Within r²SCAN+rVV10//rev-vdW-DF2, HCOOH* → CHOH* + O* on Cp-precovered Rh(111) (1.3 Cp/nm²) (1.57 nm² cell) (remark: the same calculation in rev-vdW-DF2 missed its lab check on clean surfaces' barriers; the slab's lower magnetic state isn't used; the clean surface's cell may differ in width) is found to have an energy of the transition state less that on the clean surface, both relative to the gas of -0.03 eV.
the elementary step Co(CH₂CHCH₂)(CO)₃* → Co(CH₂CHCH₂)(CO)₂* + CO* over the Si termination of CoSi₂(111) in the presence of preadsorbed cobalt (6.1 atoms/nm²) (1.49 nm² cell) was studied in optB88-vdW//rev-vdW-DF2 (remark: the same calculation in rev-vdW-DF2 missed its lab check on clean surfaces' barriers; the barrier may be far too high, as the path may not begin at the reactant's lowest pose; it binds differently on the clean surface), where its energy of the transition state less that on the clean surface, both relative to the gas equals -1.94 eV.
the surface reaction MoO₂Br₂_ads → MoO₂Br_ads + Br_ads on Mo(321) with 16.2 × 10¹⁴ cm⁻² of preadsorbed B (1.11 nm² cell) was studied in rev-vdW-DF2 (remark: this method missed its lab check on clean surfaces' barriers; the search may have missed a lower arrangement of the layer; the clean surface's value is doubtful), where its energy of the transition state less that on the clean surface, both relative to the gas equals 3.16 eV.
the reaction O2* → 2 O* on Si-terminated Mo3Si(110) precovered with 17.0 O per nm² (1.35 nm² cell) was studied in rev-vdW-DF2 (remark: this method missed its lab check on clean surfaces' barriers; the layer has a lower arrangement that the search missed; the surface itself rearranges; counts from the reactant's rearranged layer; the search may have missed a lower arrangement of the layer; may include a further rebuilding of the surface; the clean surface's value is doubtful), where its energy of the transition state less that on the clean surface, both relative to the gas equals -0.03 eV.
the reaction SiH3CH3* → SiH2CH3* + H* on Si-terminated C54-TiSi2(111) precovered with 15.4 F per nm² (1.36 nm² cell) was studied in rev-vdW-DF2 (remark: this method missed its lab check on clean surfaces' barriers; the layer has a lower arrangement that the search missed; the surface itself rearranges; counts from the reactant's rearranged layer; the top may be too high, as its layer is in a higher form than the reactant's; may include a further rebuilding of the surface; it binds differently on the clean surface; the clean surface's value is doubtful), where its energy of the transition state less that on the clean surface, both relative to the gas equals 2.15 eV.
the reaction NiCp(NO)* → Ni(NO)* + (Cp)* on Ni/Si-terminated NiSi(111) precovered with 7.8 Ni per nm² (1.16 nm² cell) was studied in RPBE//rev-vdW-DF2 (remark: it binds differently on the clean surface), where its energy of the transition state less that on the clean surface, both relative to the gas equals -1.42 eV.
Within r²SCAN+rVV10//rev-vdW-DF2, the elementary step CH₃CH₂OH* → CH₃CH₂O* + H* on CH₂CHCHCH₂-covered Ru(0001) with 2.0 preadsorbed CH₂CHCHCH₂ per nm² (1.02 nm² cell) (remark: the same calculation in rev-vdW-DF2 missed its lab check on clean surfaces' barriers; it binds differently on the clean surface) is found to have an energy of the transition state less that on the clean surface, both relative to the gas of 0.07 eV.
the reaction Si3H8* → SiH3SiHSiH3* + H* on Si-terminated IrSi(011) (axes b < a < c) precovered with 4.4 PF3 per nm² (1.57 nm² cell) was studied in rev-vdW-DF2 (remark: this method missed its lab check on clean surfaces' barriers; it binds differently on the clean surface; the clean surface's value is doubtful), where its energy of the transition state less that on the clean surface, both relative to the gas equals 1.41 eV.
the reaction Ni(dmap)2* → Ni(dmap)* + dmap* on Al/Ni-terminated NiAl(110) precovered with 1.8 dmap per nm² (1.64 nm² cell, dmap: 1-dimethylamino-2-propoxide) was studied in rev-vdW-DF2 (remark: this method missed its lab check on clean surfaces' barriers; the layer rearranges into a higher form than its reference, and a lower one may exist; the search may have missed a lower arrangement of the layer; the clean surface was searched harder than the layer; DFT didn't follow the whole path; it binds differently on the clean surface; the clean surface's value is doubtful), where its energy of the transition state less that on the clean surface, both relative to the gas equals 1.55 eV.
the reaction MoH2Cp2* → MoHCp2* + H* on Si-terminated tetragonal MoSi2(112) precovered with 7.3 H per nm² (1.65 nm² cell) was studied in rev-vdW-DF2 (remark: this method missed its lab check on clean surfaces' barriers; the surface itself rearranges; the clean surface was searched harder than the layer; the clean surface's value is doubtful), where its energy of the transition state less that on the clean surface, both relative to the gas equals 0.20 eV.
Within rev-vdW-DF2, the reaction Sc(N(CH3)2)3* → Sc(CH3NCH2)(N(CH3)2)2* + H* on Al/Sc-terminated Al3Sc(111) precovered with 6.9 CH3 per nm² (2.03 nm² cell) (remark: this method missed its lab check on clean surfaces' barriers; it binds differently on the clean surface) is found to have an energy of the transition state less that on the clean surface, both relative to the gas of 2.09 eV.
the elementary step CH₃CH₂I* → CH₂CH₂I* + H* on EtCp-covered Ir(111) (1.9 EtCp nm⁻²) (1.61 nm² cell) was studied in RPBE//rev-vdW-DF2 (remark: the clean surface's cell may differ in width; further bonds break past the saddle), where its energy of the transition state less that on the clean surface, both relative to the gas equals 0.26 eV.